[HSE06] HfSiO4 (space group I41/amd), Ti on Hf's site, charge +1, spin 1/2, about C1 symmetry, nucleus: Si with 4 O at 1.61 to 1.67 Å, 1.67 Å from the atom with the most spin: net spin within the atom's Voronoi cell = -0.009 electrons, s-projected spin magnetization within the atom's PAW sphere = -0.003 electrons, local p-channel spin population (PAW-sphere projection) = -0.008 electrons, d contribution to the site's PAW-sphere spin magnetisation = -0.001 electrons
[DD-PBE0 on HSE06 geometries] ordered Hf0.5Zr0.5O2 (space group No. 7), defect pair of a nitrogen dopant on an oxygen site and a nitrogen dopant on an oxygen site, polar orthorhombic phase, Hf and Zr in alternate (001) planes, charge +1, spin 1/2, on the O site with 1 Hf and 2 Zr at a mean 2.11 Å and the O site with 1 Hf and 2 Zr at a mean 2.11 Å, about C1 symmetry: spin population summed over all Hf atoms = 0.04 electrons, spin population summed over all N atoms = 0.84 electrons, spin population summed over all O atoms = 0.08 electrons, spin population summed over all Zr atoms = 0.04 electrons